Relaxed structures from a DFT study of Cu at the coincidence interface of Mo(110) with N-terminated WC-type TaN(0001)

They can include metastable forms and reference structures, such as a clean host or a free molecule. Learned potentials proposed many of the starting structures, and made any amorphous part.

A periodic cell (CuMo88N56Ta42), relaxed in r2SCAN with the first 43 atoms held:
187
Lattice="0 7.7175 0 -13.6428 0 0 0.6107 1.8029 22.695" pbc="T T T"
Ta -2.503 2.002 19.205
Ta -5.38 2.527 19.199
Ta -0.578 4.255 19.222
Ta -3.467 4.739 19.202
Ta -6.343 5.292 19.223
Ta -1.54 6.986 19.209
Ta -4.421 7.488 19.194
Ta -7.311 8.058 19.226
Ta 0.396 9.234 19.241
Ta -8.296 3.112 19.259
Ta -11.268 3.704 19.316
Ta -9.288 5.874 19.284
Ta -12.262 6.477 19.276
Ta -10.272 8.638 19.3
N -6.949 1.996 20.497
N -7.91 4.771 20.52
N -5.987 6.945 20.514
N -8.869 7.511 20.513
N -9.873 2.564 20.58
N -13.005 3.226 20.629
N -2.207 3.646 20.614
N -5.044 4.138 20.58
N -0.305 5.943 20.621
N -3.147 6.373 20.606
N -12.034 8.201 20.637
N -1.248 8.647 20.626
N -4.09 9.1 20.596
N -10.993 5.407 20.696
Mo -2.553 1.939 22.058
Mo -5.4 2.187 22.071
Mo -0.736 4.326 22.074
Mo -3.5 4.634 22.053
Mo -12.505 6.724 22.143
Mo -1.613 6.983 22.061
Mo -4.436 7.294 22.051
Mo 0.211 9.377 22.099
Mo -10.798 1.793 22.237
Mo -8.129 2.03 22.219
Mo -9.119 4.539 22.16
Mo -6.352 4.677 22.176
Mo -9.86 7.12 22.222
Mo -7.203 7.239 22.205
Mo -11.783 4.179 22.285
Mo -2.381 1.411 1.633
Mo -7.858 1.49 1.625
Mo -5.102 1.493 1.614
Mo -3.279 4.018 1.611
Mo -6.017 4.067 1.607
Mo -1.466 6.518 1.639
Mo -6.925 6.638 1.629
Mo -4.193 6.618 1.603
Mo -0.562 3.918 1.68
Mo -8.786 4.033 1.656
Mo -12.421 6.478 1.736
Mo -9.683 6.588 1.74
Mo -13.326 1.323 1.758
Mo -10.595 1.405 1.766
Mo -11.499 3.936 1.751
Mo -9.658 2.706 3.943
Mo -1.502 2.745 3.914
Mo -6.955 2.766 3.895
Mo -4.223 2.769 3.863
Mo -13.325 5.291 3.939
Mo -10.573 5.276 3.947
Mo -7.846 5.308 3.901
Mo -5.124 5.342 3.866
Mo -2.407 5.325 3.885
Mo -8.752 7.869 3.923
Mo -6.037 7.918 3.873
Mo -3.312 7.904 3.873
Mo -0.583 7.87 3.94
Mo -12.418 2.712 3.962
Mo -11.493 7.854 3.972
Mo -7.857 1.418 6.14
Mo -5.135 1.457 6.082
Mo -2.407 1.484 6.106
Mo -6.049 4.015 6.09
Mo -3.304 4.052 6.098
Mo -0.597 4.051 6.149
Mo -9.676 6.567 6.142
Mo -6.948 6.568 6.094
Mo -4.22 6.613 6.09
Mo -1.503 6.633 6.129
Mo -10.583 1.43 6.162
Mo -13.329 1.472 6.165
Mo -11.507 4.006 6.153
Mo -8.792 4.008 6.188
Mo -12.396 6.581 6.182
Mo -4.208 2.817 8.287
Mo -5.12 5.322 8.288
Mo -8.807 7.706 8.338
Mo -6.061 7.814 8.339
Mo -3.303 8.007 8.331
Mo -9.67 2.636 8.38
Mo -6.964 2.632 8.364
Mo -12.334 2.785 8.405
Mo -1.477 2.856 8.392
Mo -7.876 5.181 8.383
Cu -10.652 5.27 8.432
Mo -13.33 5.372 8.403
Mo -2.404 5.439 8.373
Mo -11.5 7.855 8.383
Mo -0.566 7.981 8.402
Mo -10.258 0.981 10.636
Mo -13.159 1.455 10.624
Mo -2.415 1.792 10.6
Mo -5.331 2.501 10.627
Mo -0.468 4.117 10.611
Mo -3.396 4.554 10.62
Mo -6.339 5.344 10.629
Mo -9.285 5.947 10.632
Mo -12.173 6.421 10.617
Mo -1.455 6.825 10.614
Mo -4.359 7.36 10.625
Mo -7.346 8.161 10.641
Mo -8.326 3.203 10.662
Mo -11.223 3.739 10.652
N -4.089 1.377 12.007
N -2.115 3.58 12.029
N -5.094 4.177 12.023
N -0.169 5.835 12.048
N -3.1 6.325 12.014
N -6.081 6.978 12.043
N -8.981 7.565 12.049
N -1.14 8.561 12.039
N -7.053 2.039 12.07
N -9.949 2.613 12.063
N -12.835 3.106 12.053
N -8.026 4.82 12.061
N -10.915 5.363 12.085
N -11.875 8.094 12.051
Ta -2.471 1.961 13.437
Ta -5.405 2.538 13.446
Ta -3.45 4.715 13.438
Ta -1.492 6.931 13.446
Ta -4.428 7.482 13.438
Ta -13.186 1.448 13.462
Ta -8.334 3.132 13.479
Ta -11.242 3.681 13.483
Ta -0.516 4.19 13.455
Ta -6.383 5.313 13.453
Ta -9.305 5.891 13.477
Ta -12.217 6.425 13.471
Ta -7.358 8.084 13.463
Ta -10.275 8.643 13.477
N -4.1 1.433 14.877
N -7.029 2.009 14.907
N -9.955 2.574 14.932
N -12.865 3.111 14.916
N -2.147 3.638 14.882
N -5.078 4.195 14.884
N -8.007 4.775 14.918
N -10.924 5.328 14.935
N -0.196 5.859 14.903
N -3.123 6.391 14.877
N -6.053 6.96 14.893
N -8.982 7.533 14.926
N -11.895 8.079 14.923
N -1.171 8.606 14.891
Ta -2.478 1.994 16.322
Ta -5.403 2.543 16.325
Ta -0.53 4.214 16.342
Ta -3.453 4.746 16.319
Ta -6.379 5.305 16.338
Ta -1.504 6.962 16.33
Ta -4.427 7.501 16.318
Ta -7.355 8.067 16.348
Ta -13.199 1.464 16.356
Ta -8.33 3.113 16.367
Ta -11.252 3.674 16.39
Ta -9.306 5.874 16.379
Ta -12.225 6.429 16.374
Ta -10.28 8.634 16.383
N -4.098 1.435 17.746
N -3.129 6.4 17.749
N -7.021 2 17.766
N -9.958 2.57 17.826
N -12.883 3.14 17.805
N -2.161 3.655 17.759
N -5.071 4.192 17.753
N -8 4.764 17.788
N -10.939 5.333 17.837
N -0.215 5.887 17.786
N -6.042 6.951 17.755
N -8.981 7.523 17.802
N -11.912 8.099 17.817
N -1.188 8.63 17.77

A periodic cell (CuMo88N56Ta42), relaxed in r2SCAN with the first 43 atoms held:
187
Lattice="0 7.7175 0 -13.6428 0 0 0.6107 1.8029 22.695" pbc="T T T"
Ta -2.503 2.002 19.205
Ta -5.38 2.527 19.199
Ta -0.578 4.255 19.222
Ta -3.467 4.739 19.202
Ta -6.343 5.292 19.223
Ta -1.54 6.986 19.209
Ta -4.421 7.488 19.194
Ta -7.311 8.058 19.226
Ta 0.396 9.234 19.241
Ta -8.296 3.112 19.259
Ta -11.268 3.704 19.316
Ta -9.288 5.874 19.284
Ta -12.262 6.477 19.276
Ta -10.272 8.638 19.3
N -6.949 1.996 20.497
N -7.91 4.771 20.52
N -5.987 6.945 20.514
N -8.869 7.511 20.513
N -9.873 2.564 20.58
N -13.005 3.226 20.629
N -2.207 3.646 20.614
N -5.044 4.138 20.58
N -0.305 5.943 20.621
N -3.147 6.373 20.606
N -12.034 8.201 20.637
N -1.248 8.647 20.626
N -4.09 9.1 20.596
N -10.993 5.407 20.696
Mo -2.553 1.939 22.058
Mo -5.4 2.187 22.071
Mo -0.736 4.326 22.074
Mo -3.5 4.634 22.053
Mo -12.505 6.724 22.143
Mo -1.613 6.983 22.061
Mo -4.436 7.294 22.051
Mo 0.211 9.377 22.099
Mo -10.798 1.793 22.237
Mo -8.129 2.03 22.219
Mo -9.119 4.539 22.16
Mo -6.352 4.677 22.176
Mo -9.86 7.12 22.222
Mo -7.203 7.239 22.205
Mo -11.783 4.179 22.285
Mo -2.377 1.407 1.631
Mo -7.86 1.486 1.623
Mo -5.098 1.487 1.612
Mo -3.278 4.016 1.607
Mo -6.015 4.062 1.607
Mo -1.464 6.512 1.641
Mo -6.925 6.637 1.628
Mo -4.19 6.613 1.603
Mo -11.498 3.931 1.749
Mo -0.561 3.914 1.678
Mo -8.788 4.029 1.659
Mo -12.42 6.475 1.74
Mo -9.681 6.583 1.737
Mo -13.323 1.32 1.76
Mo -10.591 1.396 1.761
Mo -9.661 2.693 3.94
Mo -1.502 2.739 3.908
Mo -6.942 2.751 3.879
Mo -4.215 2.761 3.855
Mo -13.322 5.283 3.942
Mo -10.572 5.268 3.946
Mo -7.846 5.303 3.899
Mo -5.121 5.335 3.864
Mo -2.396 5.313 3.894
Mo -8.763 7.86 3.94
Mo -6.034 7.91 3.868
Mo -3.307 7.894 3.872
Mo -0.592 7.864 3.926
Mo -12.412 2.7 3.961
Mo -11.49 7.835 3.973
Mo -13.33 1.449 6.146
Mo -7.849 1.409 6.136
Mo -5.125 1.442 6.075
Mo -2.398 1.476 6.099
Mo -11.5 4.001 6.146
Mo -8.762 3.965 6.142
Mo -6.037 4 6.072
Mo -3.303 4.045 6.097
Mo -6.942 6.558 6.096
Mo -4.219 6.603 6.088
Mo -1.499 6.625 6.128
Mo -10.616 1.425 6.197
Mo -0.574 4.032 6.175
Mo -9.681 6.543 6.156
Mo -12.412 6.586 6.171
Mo -4.201 2.797 8.277
Mo -7.879 5.176 8.33
Mo -5.129 5.295 8.298
Mo -8.776 7.728 8.338
Mo -6.052 7.812 8.345
Mo -3.292 8 8.323
Mo -9.672 2.575 8.393
Mo -6.946 2.628 8.352
Cu -12.456 2.77 8.389
Mo -1.514 2.878 8.396
Mo -10.604 5.121 8.38
Mo -13.322 5.364 8.404
Mo -2.398 5.459 8.375
Mo -11.46 7.803 8.428
Mo -0.518 8.022 8.408
Mo -13.143 1.438 10.641
Mo -2.413 1.799 10.596
Mo -5.341 2.536 10.626
Mo -8.335 3.228 10.643
Mo -11.241 3.716 10.642
Mo -0.469 4.095 10.604
Mo -3.408 4.58 10.624
Mo -6.349 5.373 10.635
Mo -9.312 5.988 10.638
Mo -12.202 6.419 10.636
Mo -1.438 6.846 10.611
Mo -4.352 7.37 10.621
Mo -7.34 8.166 10.645
Mo -10.267 1 10.662
N -4.095 1.392 11.999
N -2.122 3.591 12.024
N -5.1 4.199 12.025
N -3.098 6.336 12.013
N -6.082 6.994 12.045
N -1.131 8.563 12.033
N -7.058 2.058 12.062
N -9.952 2.622 12.065
N -12.855 3.11 12.073
N -8.029 4.832 12.065
N -10.911 5.348 12.057
N -0.177 5.836 12.052
N -8.986 7.582 12.074
N -11.883 8.09 12.062
Ta -2.473 1.968 13.436
Ta -5.408 2.549 13.443
Ta -3.452 4.725 13.438
Ta -1.495 6.936 13.446
Ta -4.428 7.493 13.437
Ta -13.188 1.451 13.469
Ta -8.333 3.143 13.473
Ta -11.249 3.679 13.483
Ta -0.524 4.193 13.456
Ta -6.388 5.324 13.455
Ta -9.306 5.899 13.48
Ta -12.219 6.421 13.474
Ta -7.361 8.095 13.466
Ta -10.279 8.651 13.488
N -4.102 1.44 14.875
N -7.031 2.017 14.906
N -9.956 2.581 14.933
N -12.868 3.114 14.921
N -2.15 3.643 14.881
N -5.08 4.203 14.884
N -8.008 4.78 14.919
N -10.927 5.329 14.934
N -0.2 5.861 14.904
N -3.126 6.397 14.877
N -6.055 6.968 14.894
N -8.983 7.539 14.928
N -11.898 8.081 14.926
N -1.174 8.61 14.891
Ta -2.48 1.998 16.321
Ta -5.404 2.548 16.324
Ta -0.532 4.216 16.344
Ta -3.455 4.75 16.319
Ta -6.38 5.309 16.338
Ta -1.506 6.965 16.331
Ta -4.428 7.506 16.317
Ta -7.356 8.071 16.349
Ta -13.201 1.466 16.359
Ta -8.332 3.117 16.367
Ta -11.254 3.677 16.391
Ta -9.307 5.877 16.38
Ta -12.227 6.431 16.375
Ta -10.281 8.637 16.386
N -4.098 1.438 17.746
N -3.13 6.402 17.749
N -7.021 2.003 17.766
N -9.959 2.572 17.827
N -12.884 3.142 17.806
N -2.162 3.657 17.759
N -5.071 4.195 17.753
N -8.001 4.766 17.788
N -10.939 5.334 17.837
N -0.216 5.888 17.786
N -6.042 6.953 17.755
N -8.982 7.524 17.802
N -11.913 8.1 17.818
N -1.19 8.632 17.77

A slab (CuMo88N56Ta42), relaxed in r2SCAN with the first 43 atoms held:
187
Lattice="0 7.7175 0 -13.6428 0 0 0 0 34.03" pbc="T T F"
Ta -7.311 0.34 13.397
Ta -13.247 1.516 13.412
Ta -2.503 2.002 13.376
Ta -5.38 2.527 13.371
Ta -8.296 3.112 13.43
Ta -0.578 4.255 13.393
Ta -3.467 4.739 13.373
Ta -6.343 5.292 13.394
Ta -12.262 6.477 13.447
Ta -1.54 6.986 13.381
Ta -4.421 7.488 13.366
Ta -10.272 0.92 13.471
Ta -11.268 3.704 13.487
Ta -9.288 5.874 13.455
N -6.949 1.996 14.668
N -7.91 4.771 14.691
N -5.987 6.945 14.685
N -8.869 7.511 14.684
N -12.034 0.483 14.808
N -1.248 0.929 14.797
N -4.09 1.382 14.767
N -9.873 2.564 14.752
N -13.005 3.226 14.801
N -2.207 3.646 14.785
N -5.044 4.138 14.751
N -0.305 5.943 14.792
N -3.147 6.373 14.777
N -10.993 5.407 14.867
Mo -2.553 1.939 16.229
Mo -5.4 2.187 16.242
Mo -0.736 4.326 16.245
Mo -3.5 4.634 16.224
Mo -1.613 6.983 16.233
Mo -4.436 7.294 16.222
Mo -13.432 1.659 16.27
Mo -9.119 4.539 16.331
Mo -6.352 4.677 16.347
Mo -12.505 6.724 16.314
Mo -10.798 1.793 16.408
Mo -8.129 2.03 16.39
Mo -9.86 7.12 16.394
Mo -7.203 7.239 16.376
Mo -11.783 4.179 16.456
N -1.131 0.949 6.517
N -4.055 1.506 6.498
N -6.982 2.056 6.526
N -12.826 3.148 6.547
N -2.105 3.708 6.507
N -5.031 4.263 6.503
N -7.956 4.809 6.543
N -0.157 5.907 6.531
N -3.079 6.466 6.499
N -6.007 7.019 6.512
N -11.853 0.388 6.557
N -9.904 2.596 6.564
N -10.879 5.349 6.565
N -8.931 7.561 6.554
Ta -2.457 2.037 7.529
Ta -5.387 2.59 7.528
Ta -3.432 4.795 7.524
Ta -6.365 5.345 7.542
Ta -1.482 6.996 7.541
Ta -4.41 7.552 7.521
Ta -7.344 0.38 7.556
Ta -10.27 0.921 7.597
Ta -13.181 1.476 7.572
Ta -8.321 3.133 7.576
Ta -11.241 3.676 7.599
Ta -0.509 4.236 7.557
Ta -9.297 5.885 7.591
Ta -12.211 6.433 7.587
N -1.173 0.915 9.124
N -4.11 1.458 9.104
N -7.05 2.01 9.132
N -2.151 3.668 9.113
N -5.091 4.213 9.109
N -8.026 4.768 9.15
N -0.197 5.879 9.139
N -3.129 6.421 9.106
N -6.071 6.968 9.118
N -11.9 0.367 9.166
N -9.968 2.568 9.173
N -12.867 3.125 9.156
N -10.934 5.325 9.175
N -8.999 7.526 9.162
Ta -7.361 0.352 10.521
Ta -13.203 1.473 10.536
Ta -2.483 2.011 10.494
Ta -5.409 2.554 10.493
Ta -8.336 3.112 10.542
Ta -0.533 4.226 10.519
Ta -3.458 4.762 10.489
Ta -6.385 5.311 10.509
Ta -1.508 6.977 10.504
Ta -4.433 7.515 10.487
Ta -10.284 0.916 10.566
Ta -11.256 3.676 10.572
Ta -9.31 5.872 10.559
Ta -12.229 6.434 10.555
N -4.101 1.441 11.929
N -2.164 3.663 11.944
N -5.073 4.196 11.937
N -3.132 6.407 11.933
N -6.044 6.954 11.939
N -11.914 0.385 12.007
N -1.191 0.92 11.956
N -7.022 2.002 11.95
N -9.959 2.572 12.016
N -12.885 3.145 11.994
N -8.001 4.765 11.974
N -10.94 5.336 12.027
N -0.218 5.893 11.973
N -8.981 7.523 11.99
Mo -0.847 0.584 18.503
Mo -6.304 0.712 18.497
Mo -3.578 0.689 18.472
Mo -1.768 3.197 18.498
Mo -7.238 3.282 18.496
Mo -4.483 3.28 18.483
Mo -13.59 5.703 18.543
Mo -8.164 5.825 18.525
Mo -2.665 5.806 18.476
Mo -5.398 5.854 18.479
Mo -11.803 0.551 18.597
Mo -9.06 0.66 18.605
Mo -12.708 3.114 18.621
Mo -9.972 3.194 18.624
Mo -10.878 5.727 18.609
Mo -5.412 1.98 20.75
Mo -2.69 1.957 20.732
Mo -3.602 4.538 20.733
Mo -4.5 7.118 20.736
Mo -1.791 7.093 20.742
Mo -13.618 1.923 20.777
Mo -10.869 1.916 20.816
Mo -8.125 1.939 20.788
Mo -11.797 4.483 20.808
Mo -9.032 4.496 20.797
Mo -6.317 4.544 20.76
Mo -0.885 4.513 20.762
Mo -12.699 7.061 20.783
Mo -9.951 7.061 20.8
Mo -7.216 7.097 20.767
Mo -11.794 0.643 23
Mo -6.323 0.647 22.978
Mo -0.887 0.648 22.988
Mo -9.046 0.652 22.997
Mo -3.611 0.651 22.975
Mo -12.701 3.217 23
Mo -9.959 3.222 23.012
Mo -7.209 3.238 23.023
Mo -4.509 3.216 22.977
Mo -1.801 3.217 22.984
Mo -13.621 5.791 22.995
Mo -10.866 5.792 23.015
Mo -8.133 5.8 23.012
Mo -5.429 5.787 22.985
Mo -2.697 5.795 22.961
Mo -13.609 1.935 25.233
Mo -8.157 1.922 25.186
Mo -2.702 1.971 25.223
Mo -11.784 4.507 25.247
Mo -0.872 4.509 25.227
Mo -3.616 4.551 25.183
Mo -7.217 7.043 25.216
Mo -12.704 7.077 25.241
Mo -9.972 7.073 25.214
Mo -4.508 7.089 25.164
Mo -1.794 7.091 25.242
Mo -10.873 1.921 25.255
Mo -5.491 1.923 25.278
Mo -9.023 4.481 25.255
Mo -6.284 4.499 25.293
Mo -8.952 0.647 27.328
Mo -3.644 0.69 27.306
Mo -9.945 3.166 27.327
Mo -1.729 3.211 27.336
Cu -4.395 3.304 27.277
Mo -10.846 5.79 27.343
Mo -8.259 5.765 27.31
Mo -2.691 5.82 27.283
Mo -0.012 5.795 27.346
Mo -11.789 0.638 27.356
Mo -0.861 0.692 27.357
Mo -12.683 3.244 27.365
Mo -5.918 7.388 27.529
Mo -6.716 1.933 27.552

A slab (CuMo88N56Ta42), relaxed in r2SCAN with the first 43 atoms held:
187
Lattice="0 7.7175 0 -13.6428 0 0 0 0 34.03" pbc="T T F"
Ta -7.311 0.34 13.397
Ta -13.247 1.516 13.412
Ta -2.503 2.002 13.376
Ta -5.38 2.527 13.371
Ta -8.296 3.112 13.43
Ta -0.578 4.255 13.393
Ta -3.467 4.739 13.373
Ta -6.343 5.292 13.394
Ta -12.262 6.477 13.447
Ta -1.54 6.986 13.381
Ta -4.421 7.488 13.366
Ta -10.272 0.92 13.471
Ta -11.268 3.704 13.487
Ta -9.288 5.874 13.455
N -6.949 1.996 14.668
N -7.91 4.771 14.691
N -5.987 6.945 14.685
N -8.869 7.511 14.684
N -12.034 0.483 14.808
N -1.248 0.929 14.797
N -4.09 1.382 14.767
N -9.873 2.564 14.752
N -13.005 3.226 14.801
N -2.207 3.646 14.785
N -5.044 4.138 14.751
N -0.305 5.943 14.792
N -3.147 6.373 14.777
N -10.993 5.407 14.867
Mo -2.553 1.939 16.229
Mo -5.4 2.187 16.242
Mo -0.736 4.326 16.245
Mo -3.5 4.634 16.224
Mo -1.613 6.983 16.233
Mo -4.436 7.294 16.222
Mo -13.432 1.659 16.27
Mo -9.119 4.539 16.331
Mo -6.352 4.677 16.347
Mo -12.505 6.724 16.314
Mo -10.798 1.793 16.408
Mo -8.129 2.03 16.39
Mo -9.86 7.12 16.394
Mo -7.203 7.239 16.376
Mo -11.783 4.179 16.456
N -1.131 0.95 6.517
N -4.055 1.506 6.497
N -6.982 2.056 6.526
N -12.826 3.148 6.546
N -2.105 3.709 6.506
N -5.031 4.263 6.503
N -7.957 4.809 6.542
N -0.157 5.908 6.531
N -3.08 6.467 6.499
N -6.007 7.019 6.512
N -11.853 0.388 6.556
N -9.905 2.596 6.564
N -10.879 5.349 6.565
N -8.931 7.561 6.554
Ta -2.457 2.038 7.529
Ta -5.387 2.59 7.528
Ta -3.432 4.795 7.524
Ta -6.365 5.345 7.542
Ta -1.482 6.996 7.541
Ta -4.41 7.552 7.521
Ta -7.344 0.381 7.556
Ta -10.271 0.921 7.597
Ta -13.181 1.476 7.572
Ta -8.321 3.134 7.576
Ta -11.241 3.676 7.599
Ta -0.509 4.237 7.557
Ta -9.296 5.886 7.591
Ta -12.211 6.434 7.587
N -1.173 0.915 9.124
N -4.109 1.458 9.103
N -7.05 2.01 9.132
N -2.151 3.668 9.113
N -5.091 4.213 9.109
N -8.026 4.768 9.15
N -0.197 5.879 9.139
N -3.129 6.421 9.105
N -6.071 6.968 9.118
N -11.9 0.367 9.166
N -9.968 2.568 9.173
N -12.867 3.125 9.156
N -10.934 5.325 9.175
N -8.999 7.526 9.162
Ta -7.361 0.352 10.521
Ta -13.203 1.473 10.536
Ta -2.483 2.011 10.493
Ta -5.409 2.554 10.493
Ta -8.336 3.113 10.542
Ta -0.533 4.226 10.519
Ta -3.458 4.762 10.489
Ta -6.385 5.311 10.509
Ta -1.508 6.977 10.504
Ta -4.433 7.515 10.487
Ta -10.284 0.916 10.566
Ta -11.256 3.676 10.572
Ta -9.31 5.872 10.558
Ta -12.229 6.434 10.555
N -4.101 1.441 11.929
N -2.164 3.663 11.944
N -5.073 4.197 11.937
N -3.132 6.407 11.933
N -6.044 6.954 11.939
N -11.914 0.385 12.007
N -1.191 0.92 11.956
N -7.022 2.002 11.95
N -9.959 2.572 12.016
N -12.885 3.145 11.994
N -8.001 4.766 11.974
N -10.94 5.336 12.027
N -0.217 5.893 11.973
N -8.981 7.523 11.99
Mo -0.848 0.584 18.503
Mo -6.302 0.711 18.498
Mo -3.577 0.689 18.475
Mo -1.766 3.197 18.495
Mo -7.239 3.28 18.495
Mo -4.484 3.28 18.482
Mo -13.59 5.704 18.543
Mo -8.166 5.826 18.528
Mo -2.667 5.805 18.48
Mo -5.399 5.855 18.48
Mo -11.8 0.553 18.596
Mo -9.059 0.662 18.606
Mo -12.71 3.114 18.618
Mo -9.971 3.195 18.624
Mo -10.879 5.729 18.608
Mo -5.416 1.979 20.749
Mo -2.693 1.952 20.734
Mo -3.601 4.54 20.722
Mo -4.503 7.116 20.741
Mo -1.791 7.088 20.745
Mo -13.614 1.923 20.772
Mo -10.867 1.918 20.813
Mo -8.125 1.939 20.782
Mo -11.791 4.49 20.808
Mo -9.031 4.499 20.794
Mo -6.313 4.546 20.758
Mo -0.889 4.509 20.764
Mo -12.703 7.06 20.784
Mo -9.947 7.068 20.804
Mo -7.213 7.1 20.77
Mo -11.791 0.641 22.998
Mo -9.038 0.649 23.008
Mo -6.327 0.649 22.997
Mo -3.613 0.638 22.979
Mo -0.885 0.643 22.982
Mo -12.704 3.217 22.992
Mo -9.953 3.214 23.018
Mo -7.223 3.234 23.019
Mo -4.508 3.225 22.977
Mo -1.799 3.22 22.974
Mo -13.616 5.789 22.987
Mo -10.872 5.791 23.008
Mo -8.135 5.795 23.01
Mo -5.412 5.793 22.991
Mo -2.71 5.794 22.985
Mo -13.606 1.935 25.223
Mo -10.876 1.942 25.229
Mo -5.394 1.935 25.202
Mo -2.684 1.913 25.218
Mo -11.788 4.517 25.236
Mo -9.059 4.524 25.244
Mo -3.624 4.513 25.243
Mo -0.88 4.497 25.207
Mo -7.223 7.039 25.219
Mo -12.699 7.079 25.235
Mo -9.964 7.1 25.234
Mo -1.783 7.066 25.217
Mo -8.113 1.938 25.269
Mo -6.315 4.516 25.26
Mo -4.53 7.088 25.263
Cu -6.351 0.694 27.283
Mo -3.51 0.664 27.293
Mo -4.522 3.103 27.281
Mo -7.297 3.244 27.302
Mo -1.776 3.239 27.337
Mo -8.2 5.806 27.307
Mo -2.604 5.774 27.329
Mo -11.784 0.629 27.373
Mo -9.132 0.671 27.352
Mo -0.851 0.688 27.353
Mo -12.703 3.239 27.355
Mo -9.988 3.2 27.36
Mo -10.846 5.785 27.356
Mo -0.003 5.814 27.357
